Calculated properties

Q: What does PET-OMat-S (machine-learned potential) give for the Ti-Ni-Rh compound Ti3NiRh2 in #123?
A: The bulk modulus is 174 GPa.

Q: What does PET-OMAD-S (machine-learned potential) give for PdAu in R-3m?
A: The volume is 16 Å³/atom.

Task: estimate the PET-OMat-S (machine-learned potential) result for Sc4CdCu2Zn in R-3m (-0.75% biaxial strain in the (0001) plane).
Answer: volume 19 Å³/atom

Q: What does PET-OMat-S (machine-learned potential) give for lithium bismuth selenide (Li3BiSe4) in #121?
A: The lowest optical phonon at the zone centre (negative if imaginary) is 46.38 cm⁻¹.

Q: What does r²SCAN give for Ti4Ge3O in Cmmm?
A: The density of states within about 0.2 eV of the Fermi level is 0.655 states/eV per atom.

Task: estimate the rSCAN result for Al2SSe2 in #109 (uniaxial [110] strain of -3.6%).
Answer: mean electron mass 0.43 m_e

Task: estimate the GGA-PBEsol result for the Ti-Ni compound TiNi7 in #187.
Answer: volume 11 Å³/atom

Q: What does r2SCAN+rVV10 give for B4N2PSb in R3m?
A: The density is 4.356 g/cm³, the mean distance to the nearest neighbour is 1.709 Å, the lattice constant a is 2.863 Å, the lattice constant c is 36.08 Å and the mean distance from the B site to its first shell of neighbours is 1.712 Å.

Q: What does r²SCAN give for sodium carbide (NaC) in #225?
A: The theoretical band gap is 0.0 eV.

Q: What does HSE give for Rh2SiAs in #26?
A: The energy of formation is -0.9 eV/atom.

Task: estimate the GGA-PBEsol result for the Ba-Pt-Au compound Ba4PtAu in #12.
Answer: density of states within about 0.2 eV of the Fermi level 0.690 states/eV per atom, shear modulus (Hill average) 6.64 GPa, Young's modulus (Hill average) 17.21 GPa, Poisson's ratio (Hill average) 0.296, longitudinal speed of sound in a polycrystal 1.988 km/s and transverse speed of sound in a polycrystal 1.070 km/s

Q: What does GGA-PBEsol give for H4MnSb3NS6 in #146?
A: The net moment is 0.3 μB/atom.